rhombohedral CaNa₂GeCl₆ in R3, no. 146 by r²SCAN+rVV10 -> electron effective mass 2.50 m_e